DFT results

| Formula | Space group | Method | Result |
|---|---|---|---|
| Ce2Br5F2 | Cmmm | r2SCAN+U | fluorine electric field gradient (Vzz) 4.15 ×10²¹ V/m²; quadrupole asymmetry parameter for fluorine 0.01 |
| Lu2SeS2 | Immm | HSE06 | theoretical electronic band gap 2.59 eV |